With r2SCAN+rVV10, we obtain for PdCs2Br3Cl (space group Amm2, no. 38) an electron effective mass me* along the b direction of 0.73 m_0, an electron effective mass along [001] of 0.84 m_0 and an electron effective mass along a of 32 m_0.

Calculations on Sr2CuCrO3S (space group P4/nmm) with r2SCAN yield an in-plane (ab) electron effective mass of 3.3 m_0 and an electron effective mass along [001] of 3.1 m_0.

With r2SCAN+rVV10, we obtain for NdCsS2 (space group R-3m, no. 166) an in-plane (ab) electron effective mass of 0.47 m_0 and an electron effective mass along [001] of 0.61 m_0.

Calculations on CaAgCs2Br5 (space group Cmc2_1, no. 36) with r2SCAN+rVV10 yield an electron effective mass along a of 0.34 m_0, an electron effective mass along [001] of 0.41 m_0 and an electron effective mass me* along the b direction of 0.53 m_0.

Calculations on GdYBr3 (space group C2/m) with r2SCAN+rVV10 yield an electron effective mass me* along the b direction of 0.81 m_0 and an electron effective mass along [001] of 1.6 m_0.

With r2SCAN+rVV10, we obtain for NaAuI6 (space group P-1) an effective mass of electrons at an angle of 30° to [111] of 1.1 m_0, an effective mass of electrons at an angle of 21° to [10−1] of 2.8 m_0 and an effective mass of electrons at an angle of 11° to [1−11] of 5.6 m_0.

With r2SCAN+rVV10, we obtain for Hg3Cs2Ge2S8 (space group P-1, no. 2) an electron effective mass at 3° from the b axis of 0.24 m_0, an effective mass of electrons at an angle of 24° to the normal of the (100) plane of 0.41 m_0 and an effective mass of electrons at an angle of 9° to [10−1] of 0.60 m_0.

With r2SCAN+U, we obtain for PaFeCo2O6 (space group R3, no. 146) an in-plane (ab) electron effective mass of 12 m_0 and an electron effective mass along [001] of 11 m_0.

Calculations on C10H14CuN4O12 (space group P-1, no. 2) with r2SCAN+rVV10 yield a me* at 14° from a of 26 m_0.

Calculations on BiSr3As (space group P2_1/c, no. 14) with r2SCAN+rVV10 yield an effective mass of electrons at an angle of 15° to [101] of 0.15 m_0, an effective mass of electrons at an angle of 13° to [10−1] of 0.17 m_0 and an electron effective mass me* along the b direction of 0.21 m_0.

Calculations on RaBF4Cl (space group Pmn2_1, no. 31) with r2SCAN yield an electron effective mass along [001] of 0.44 m_0, an electron effective mass along a of 0.46 m_0 and an electron effective mass me* along the b direction of 0.50 m_0.

Calculations on GdLiS2 (space group R-3m, no. 166) with r2SCAN yield an in-plane (ab) electron effective mass of 0.55 m_0 and an electron effective mass along [001] of 0.61 m_0.